ordered Hf0.5Zr0.5O2 (space group Pc), defect pair of a fluorine atom occupying an oxygen lattice site and a tungsten atom occupying a hafnium lattice site (FO–WHf), polar orthorhombic phase, Hf and Zr in alternate (001) planes, charge 0, spin 3/2, on the O site with 2 Hf and 1 Zr at a mean 2.11 Å, about C1 symmetry, nucleus: Zr with 7 O at 2.04 to 2.29 Å, 3.42 Å from the atom with the most spin
functional: DD-PBE0 on HSE06 geometries
remark: not checked against measurements
quadrupole coupling eQVzz/h of ⁹¹Zr: 18.1 MHz

monoclinic ZrO2, manganese atom occupying a zirconium lattice site (MnZr), charge -1, spin 2, about C1 symmetry, nucleus: Zr with 7 O at 2.06 to 2.31 Å, 3.3 Å from the atom with the most spin
functional: DD-PBE0 on HSE06 geometries
remark: not checked against measurements
quadrupole coupling eQVzz/h of ⁹¹Zr: -27.7 MHz

m-HfO2, defect pair of an aluminum atom occupying a hafnium lattice site and a zirconium atom occupying a hafnium lattice site (AlHf–ZrHf), charge 0, spin 1/2, about C1 symmetry, nucleus: Zr with 7 O at 2.05 to 2.42 Å, part of the defect, 4.75 Å from the atom with the most spin
functional: PBEsol on HSE06 geometries
remark: a lower, rearranged state exists
quadrupole coupling eQVzz/h of ⁹¹Zr: -36.6 MHz
net spin on the atom (in its Voronoi cell): -0.001 electrons